Computed values

C13H11N3O3S (C2)
functional: r²SCAN+rVV10
electron density of states mass: 4.5 m_e
effective density of conduction states at 300 K: 2.4e+20 per cm³
distance to the next conduction band: 0.01 eV
hole mass: 17 m_e
hole density of states mass: 9.0 m_e
effective density of valence states at 300 K: 6.8e+20 per cm³